DFT results

Within harmonic transition-state theory on rev-vdW-DF2, the reaction cymene* + O* → cyclo[C(CH(CH2)(CH3))CHCHC(CH3)CHCH]* + OH* on Ru(10-15) (cymene: p-cymene) (remark: this method missed its lab check on barriers) is found to have a log₁₀(k1/s⁻¹), forward step, per site with θ = 1 for each adsorbed reactant, T = 200 °C of -1.7, a log₁₀(k1/s⁻¹), forward step, per site with θ = 1 for each adsorbed reactant, T = 300 °C of 0.8, a log₁₀(k1/s⁻¹), forward step, per site with θ = 1 for each adsorbed reactant, T = 400 °C of 2.6 and a log10 of the site-normalized backward rate constant in s⁻¹ at unit coverages, 300 °C of 0.4.
Within harmonic transition-state theory on RPBE//rev-vdW-DF2, the reaction N2* → 2 N* on Rh(211) is found to have a log10(kf/s⁻¹) at 200 °C of -6.3, a log10(kf/s⁻¹) at 300 °C of -3.3, a log10(kf/s⁻¹) at 400 °C of -1.1, a log10 of the site-normalized backward rate constant in s⁻¹ at unit coverages, 300 °C of -1.5 and a log10 of the probability of reaction per surface impingement from the gas at 300 °C of -14.5.
the reaction SiOC(CF3)(CHC(CF3)(O))* → hfac* + Si* on Cu(111) (hfac: hexafluoroacetylacetonate) was studied in harmonic transition-state theory on rev-vdW-DF2 (remark: this method missed its lab check on barriers; only an estimate, as no saddle converged), where its log10(kf/s⁻¹) at 200 °C equals 9.1, its log10(kf/s⁻¹) at 300 °C equals 9.9, its log10(kf/s⁻¹) at 400 °C equals 10.5 and its log10 of the site-normalized backward rate constant in s⁻¹ at unit coverages, 300 °C equals 12.5.
the reaction Mo((CH3)3CN)2(N(CH3)2)2* → Mo(CH3C(CH2)(CH3)N)((CH3)3CN)(N(CH3)2)2* + H* on Mo(110) precovered with 14.3 Zn per nm² (cell cross-section 1.75 nm^2) was studied in harmonic transition-state theory on RPBE//rev-vdW-DF2 (remark: may be too fast, as any rise to the separated fragments isn't counted; the reactant is unbound in this method, so this means little), where its log10(kf/s⁻¹) at 200 °C equals -8.9, its log10(kf/s⁻¹) at 300 °C equals -5.2 and its log10(kf/s⁻¹) at 400 °C equals -2.5.
Within harmonic transition-state theory on RPBE//rev-vdW-DF2, the reaction Ti(CH3CH(CH3)O)4(NH2)* → Ti(CH3CH(CH3)OH)(CH3CH(CH3)O)3(NH)* on N/Ti-terminated TiN(100) is found to have a log10(kf/s⁻¹) at 200 °C of -0.8, a log10(kf/s⁻¹) at 300 °C of 1.6, a log10(kf/s⁻¹) at 400 °C of 3.4 and a log₁₀ of the backward rate constant kb (s⁻¹) at 300 °C of 10.9.
the reaction CH3CHNHCH3* → CH3CNHCH3* + H* on Ni-terminated δ-Ni2Si(100) (axes b < a < c) was studied in harmonic transition-state theory on RPBE//rev-vdW-DF2, where its log10(kf/s⁻¹) at 200 °C equals 7.9, its log10(kf/s⁻¹) at 300 °C equals 8.9, its log10(kf/s⁻¹) at 400 °C equals 9.7 and its log10 of the site-normalized backward rate constant in s⁻¹ at unit coverages, 300 °C equals 7.8.
Within harmonic transition-state theory on RPBE//rev-vdW-DF2, Al–acac bond breaking (Al(acac)I* → AlI* + acac*) on the Al/Sc-terminated Al3Sc(111) slab (acac: acetylacetonate) (remark: DFT didn't follow the whole path) is found to have a log10(kf/s⁻¹) at 200 °C of 4.7, a log10(kf/s⁻¹) at 300 °C of 6.4, a log10(kf/s⁻¹) at 400 °C of 7.6 and a log10 of the site-normalized backward rate constant in s⁻¹ at unit coverages, 300 °C of 3.1.
the surface reaction SiCl_ads + H_ads → HCl_ads + Si_ads on Ir(111) was studied in harmonic transition-state theory on optB88-vdW//rev-vdW-DF2 (remark: the same calculation in rev-vdW-DF2 missed its lab check on barriers), where its log₁₀(k1/s⁻¹), forward step, per site with θ = 1 for each adsorbed reactant, T = 200 °C equals -5.6, its log₁₀(k1/s⁻¹), forward step, per site with θ = 1 for each adsorbed reactant, T = 300 °C equals -2.3, its log₁₀(k1/s⁻¹), forward step, per site with θ = 1 for each adsorbed reactant, T = 400 °C equals 0.0 and its log10 of the site-normalized backward rate constant in s⁻¹ at unit coverages, 300 °C equals 11.1.